First-principles data

- Y₂RhAl₈ intermetallic in P4/mmm, neutral interstitial He (Heᵢ), 33-site supercell: r2SCAN density of states within about 0.4 eV of the Fermi level 0.265 states/eV per atom
- Mg2HfGa5 in C2/m, Si substituting for Ga (next to 8 Ga and 4 Hf), 1 in 20: PBEsol (remark: doubtful) density of states within about 0.4 eV of the Fermi level 0.368 states/eV per atom
- B19 TiPt in Pmma, Zr substituting for Ti, 25% Zr: HSEsol density of states within about 0.4 eV of the Fermi level 0.596 states/eV per atom
- Ta3MoGa2C2 in P3m1, Pb substituting for Ga (next to 6 Ga and 6 Ta), 1 in 8: mBEEF density of states within about 0.4 eV of the Fermi level 0.420 states/eV per atom
- ytterbium tin germanide (Yb₂SnGe₂) in P4/mbm, Al replacing Ge (Al_Ge), 1 in every 12 substituted: PBEsol (remark: doubtful: the average over energy may be far from the value at the Fermi level itself, and can even change the other way) density of states within about 0.4 eV of the Fermi level 4.075 states/eV per atom
- Hf₄RhZn intermetallic in P4/mmm: PBEsol density of states within about 0.4 eV of the Fermi level 0.660 states/eV per atom
- tantalum boride (Ta₃B₂) in P4/mbm, Cu replacing Ta (Cu_Ta) (12-fold site), 16.7% Cu doping: r2SCAN+SOC density of states within about 0.4 eV of the Fermi level 0.238 states/eV per atom
- TaMn₄Al₃ intermetallic in P4/mmm: r2SCAN density of states within about 0.4 eV of the Fermi level 0.599 states/eV per atom, spin polarisation near the Fermi level -47.02 %, largest spin moment on one atom 3.183 μB
- rocksalt ScSe, B replacing Se (B_Se), 1 in every 16 substituted: r2SCAN+SOC density of states within about 0.4 eV of the Fermi level 0.584 states/eV per atom
- MAX-phase InZr₂N, P replacing N (P_N), 25% P doping: rMS-RPBEl density of states within about 0.4 eV of the Fermi level 0.424 states/eV per atom
- Pd₂In₃ intermetallic in P3̄m1, Y replacing Pd (Y_Pd), 1 in every 18 substituted: r2SCAN density of states within about 0.4 eV of the Fermi level 0.299 states/eV per atom
- ZrIrGa₂ intermetallic in Cmcm: PBEsol density of states within about 0.4 eV of the Fermi level 0.478 states/eV per atom
- SrNi₃Al₂ intermetallic in P6/mmm, Zn replacing Al (Zn_Al), 1 in every 12 substituted: r2SCAN density of states within about 0.4 eV of the Fermi level 0.423 states/eV per atom
- Sc₃Cu₂Zn₃ intermetallic in P6̄2m, neutral interstitial He (Heᵢ), 24-site supercell: r2SCAN density of states within about 0.4 eV of the Fermi level 0.664 states/eV per atom
- MnFe₂Al intermetallic in Fm3̄m, Zn replacing Mn (Zn_Mn), 1 in every 8 substituted: rev-vdW-DF2 (remark: not the ground state) density of states within about 0.4 eV of the Fermi level 1.560 states/eV per atom, spin polarisation near the Fermi level 3.16 %, net spin moment of the cell 38.08 μB, largest spin moment on one atom 2.269 μB
- PtZn₇ intermetallic in Fm3̄m, Pd replacing Pt (Pd_Pt), 12.5% Pd doping: r2SCAN+SOC (remark: doubtful) density of states within about 0.4 eV of the Fermi level 0.229 states/eV per atom
- Zr₂TaVNb₁₂ intermetallic in Imm2: OFR2 density of states within about 0.4 eV of the Fermi level 1.473 states/eV per atom
- C38-type AlMnGe, Sn replacing Ge (Sn_Ge), 12.5% Sn doping: LDA density of states within about 0.4 eV of the Fermi level 0.586 states/eV per atom, spin polarisation near the Fermi level -23.89 %, net spin moment of the cell 15.66 μB, largest spin moment on one atom 2.202 μB
- palladium boride (Pd₂B) in Pnnm: AM05 density of states within about 0.4 eV of the Fermi level 0.267 states/eV per atom
- MnFe2Ni4Ga in Amm2: r2SCAN density of states within about 0.4 eV of the Fermi level 0.646 states/eV per atom, spin polarisation near the Fermi level -48.28 %, shear modulus (Hill average) 44.58 GPa, Young's modulus (Hill average) 122.8 GPa, highest zone-centre vibration of the computed cell 301.6 cm⁻¹, largest spin moment on one atom 3.747 μB
- platinum nickel selenide (Pt₃NiSe₈) in R3̄m: rVV10 density of states within about 0.4 eV of the Fermi level 0.288 states/eV per atom
- Ta₄NbMo₃ intermetallic in Pmmm, neutral interstitial O (Oᵢ), 32-site supercell: TM density of states within about 0.4 eV of the Fermi level 0.795 states/eV per atom
- titanium niobium nickel germanide (Ti₄NbNi₃Ge₄) in Pm, neutral Ni vacancy (V_Ni) (3-fold site), 24-site supercell: mBEEF density of states within about 0.4 eV of the Fermi level 0.693 states/eV per atom
- Zr7C2N5 in P-1, neutral N-on-C antisite, 28-atom cell: r2SCAN density of states within about 0.4 eV of the Fermi level 0.293 states/eV per atom
- sodium barium tantalum oxide (NaBaTa₂O₆) in Cmmm, neutral O vacancy (V_O) (site 2 of 2), 30-site supercell: vdW-DF3-opt1 density of states within about 0.4 eV of the Fermi level 0.232 states/eV per atom
- Ag3SiTe4 in Pmn21, neutral Te vacancy (site 2 of 3), 32-atom cell: r2SCAN+SOC density of states within about 0.4 eV of the Fermi level 0.376 states/eV per atom
- CaYIr₄ intermetallic in F4̄3m, Lu replacing Y (Lu_Y), 1 in every 4 substituted: r2SCAN density of states within about 0.4 eV of the Fermi level 0.735 states/eV per atom
- RuRhAl₁₂ intermetallic in Amm2, neutral native Rh interstitial (Rhᵢ), 28-site supercell: HSE03 density of states within about 0.4 eV of the Fermi level 0.281 states/eV per atom
- MgInAl intermetallic in I4mm, neutral antisite In on the Mg sublattice (In_Mg), 27-site supercell: r2SCAN density of states within about 0.4 eV of the Fermi level 0.424 states/eV per atom
- L12 Rh₃Ti, Ga replacing Ti (Ga_Ti), 1 in every 8 substituted: r2SCAN density of states within about 0.4 eV of the Fermi level 0.819 states/eV per atom
- Sc6SnSe5 in C2/m, neutral Se vacancy (site 3 of 3), 36-atom cell: PBEsol density of states within about 0.4 eV of the Fermi level 0.520 states/eV per atom
- YRh4B4 in P42/nmc, Ag substituting for Rh, 12.5% Ag: PBEsol density of states within about 0.4 eV of the Fermi level 0.383 states/eV per atom